{"formula": "amorphous InGaZnO4 quenched at 3 K/ps", "case": "O atom (bonded to 1 In, 1 Ga and 1 Zn; to 2 In and 1 Ga without the defect; 2.09 Å from the defect) at an O vacancy holding two H (charge +2; as one H on metal and a hydroxyl; the missing O was bonded to 2 In and 1 Zn; nearest metals In at 2.1 Å, Zn at 2.1 Å, In at 2.2 Å, Ga at 2.9 Å and Zn at 3.4 Å)", "xc": "r2SCAN", "remark": "not checked against measurements; a learned potential made the glass; without the cell's charged background, about 0.2 eV higher per unit of positive charge; with the core hole its sign may differ", "O 1s binding energy shift without final-state effects, relative to the O average in the defect-free film [eV]": 0.17, "O 1s BE shift (initial state only, same atom, defective minus pristine) [eV]": 0.29}
{"formula": "layered hexagonal phase of GaN with an yttrium cation fraction of 33.3%, constrained to stay flat", "case": "film constrained in plane to the (0001) net of the wurtzite phase, equibiaxial strain 0%, alloy modeled by one Ga32Y16N48 SQS", "xc": "HSE06 on r2SCAN+rVV10 geometries", "remark": "not checked against measurements", "energy of the highest occupied state measured from the wurtzite film's, with the anions as the common reference [eV]": 0.48, "ΔE_c (conduction-band edge minus that of the wurtzite film, anion-referenced) [eV]": 0.08}
{"formula": "reaction SiH(CF3)(g) + e⁻ → SiH⁺(g) + CF3(g) + 2e⁻", "xc": "CCSD(T)//ωB97X-D3(BJ)", "remark": "not checked against measurements", "thermochemical onset at 0 K [eV]": 10.96}
{"formula": "Al3Ni", "sg": "Pnma", "case": "V_Ni defect", "xc": "r2SCAN", "remark": "not checked against measurements", "activation volume of migration along the b axis [Å3]": 6.0, "Vineyard attempt frequency along b [THz]": 31, "unstable-mode frequency (magnitude) at the saddle point for diffusion along the b axis [THz]": 2.9}